Simulation summary

BaAg2SnS4 [I222], -3.6% uniaxial strain along [010], other dimensions held by r2SCAN (remark: without LO-TO splitting) => ω_max(Γ) 359 cm-1
rubidium hexachloroplumbate (Rb2PbCl6) [P-3m1, no. 164] by PBEsol (remark: doubtful) => reciprocal of the direction-averaged inverse hole effective mass 1.609 mₑ
LaCu2Sn3 [P6/mmm, no. 191], constrained to the LaCu2Ga3 lattice by HSE06 => lowest q = 0 optical phonon frequency ν_opt (minus sign if imaginary) -76.61 cm-1
Cs2TiF4Cl2 [C2/m, no. 12] by HISS => cell volume per atom 27.4 A^3/atom
Ti2WIn [P4/mmm, no. 123] by PBEsol => Debye temperature (elastic) 350.3 K
NaAg3TiSe4 [P-43m, no. 215] by LDA => lowest q = 0 optical phonon frequency ν_opt (minus sign if imaginary) 36.19 cm-1, average ε∞ 6.642, directionally averaged long-wavelength refractive index 2.577, extraordinary minus ordinary refractive index 0.000
hexagonal perovskite Ba5Ta4O15, biaxially strained by +3% in the (0001) plane by r²SCAN+SOC => calculated electronic band gap 3.35 eV; vs experimental value: unstrained Ba5Ta4O15 (layered perovskite type, P-3m1): band gap = 3.9 eV (powder)
Ba2S3 [P-1, no. 2] by DD-RSH-CAM => calculated electronic band gap 3.07 eV
Cs2Zn2AsP [C2/m, no. 12] by MACE-MPA-0 (machine-learned potential) => enthalpy of formation -0.42 eV atom⁻¹
Al6P5As [P-4m2, no. 115] by PBEsol => lowest q = 0 optical phonon frequency ν_opt (minus sign if imaginary) 76.49 cm-1, average ε∞ 8.537, directionally averaged lattice thermal conductivity κL at 300 K 42.03 W m-1 K-1, κ_lat ⊥ c at 300 K 48.23 W m-1 K-1, κph ∥ c at 300 K 29.62 W m-1 K-1, direction-averaged lattice contribution to the thermal conductivity at 300 K with every element isotopically pure 42.03 W m-1 K-1
TaPt6Si4 [P-6m2] by PET-OMat-S (machine-learned potential) => G_VRH 40.87 GPa, VRH Young's modulus 114.5 GPa, elastic stiffness c11 242.9 GPa, elastic stiffness c12 173.4 GPa, elastic stiffness c13 163.0 GPa, elastic stiffness c33 244.1 GPa
NiAs-type BeTe [P63/mmc] by r2SCAN => N(E) within ~0.2 eV of EF 0.141 states/eV per atom, total energy per atom referenced to the zinc-blende (B3) structure 568.4 meV atom⁻¹
In4BP3Sb2 [Cm] by HSE06 => CBM effective mass 0.26 mₑ
Ta2WSnTe8 [P3m1, no. 156] by r²SCAN+rVV10 => enthalpy of formation -0.17 eV atom⁻¹
Al2PAs [P-4m2, no. 115], (110) biaxial strain, ε∥ = -3%, ε⊥ = 0 by r2SCAN => energy difference ΔE with respect to the unstrained lattice 24.52 meV atom⁻¹, mean in-plane stress σ∥ (positive = tensile) -6.418 GPa
La2PtCu [Amm2, no. 38] by LDA => N(E) within ~0.2 eV of EF 0.973 states/eV per atom, mean Fermi speed 3.574 10⁵ m/s